According to DFT (r2SCAN), C at the (210)[001] Σ5 STGB of bcc Mo (solute coverage 1.13 atoms/nm²) (remark: this method missed its lab check) has an impurity segregation energy at its preferred segregation site, relative to its preferred site in bulk molybdenum (negative if bound) of -2.31 eV.